Calculated properties

RPBE-D3//r2SCAN+rVV10 predicts that tBuCOOH adsorbed on amorphous SiO2 with 4.1 Si-CH3 per nm² (coverage 0.69 per nm², reacted: C6H13O2 (with CH3 from the surface, on Si)) (remark: not checked against measurements; one small patch, and a learned potential made the glass; other products may be lower) has an adsorption energy with surface reaction, referenced to the gas-phase molecule (exothermic negative) of -0.69 eV. r2SCAN on HSE06 geometries gives a Hg-on-Ga substitution (HgGa) in InGaZnO$_4$ (space group No. 10) (Ga and Zn ordered in rows, charge 0, spin 1/2, about Cs symmetry, nucleus: O with 1 Ga at 1.85 Å, 2 Zn at 1.95 to 2.18 Å and 1 Hg at 2.21 Å, 2.88 Å from the atom with the most spin, mean of 2 alike) (remark: in a test radical the isotropic part was over 25% off the all-electron value) an isotropic part of the ¹⁷O hyperfine tensor of -19.2 MHz and an electron–nuclear dipolar coupling constant T for ¹⁷O (A∥ = A$_{iso}$ + 2T) of -17.3 MHz.